First-principles data

A Zn atom (bonded to 4 O; 3.24 Å from the defect) at interstitial H (charge +1; as a hydroxyl; nearest metals Zn at 2.5 Å, In at 2.6 Å, Zn at 2.6 Å, Ga at 2.7 Å and Zn at 2.9 Å) in InGaZnO₄ (amorphous, low density, 5.53 g/cm³) was studied in LAK on r2SCAN geometries (remark: such values missed their lab check; a learned potential made the glass; the structure isn't a minimum in HSE06; includes a lasting rearrangement of the glass), where its quadrupole coupling C_Q of ⁶⁷Zn equals 20.5 MHz.